Computed values

We ran r2SCAN+U on SrNi<sub>2</sub>P<sub>2</sub>O<sub>8</sub> (No. 148) and found that its electrons per atom (filled shells, Ni 3d) is 8.2, its band centre from the valence band top (filled shells, Ni 3d) is -2.42 eV, its electrons per atom (filled shells, P 3p) is 1.1, its band centre from the valence band top (filled shells, P 3p) is -5.17 eV, its electrons per atom (filled shells, O 2p) is 5.1 and its band centre from the valence band top (filled shells, O 2p) is -2.97 eV.
We ran r2SCAN meta-GGA on Ti<sub>3</sub>O<sub>8</sub>Se (No. 1) and found that its electrons per atom (filled shells, Ti 3d) is 2.0, its band centre from the valence band top (filled shells, Ti 3d) is -3.09 eV, its electrons per atom (filled shells, Se 4p) is 2.1, its band centre from the valence band top (filled shells, Se 4p) is -4.72 eV, its electrons per atom (filled shells, O 2p) is 4.8 and its band centre from the valence band top (filled shells, O 2p) is -2.39 eV.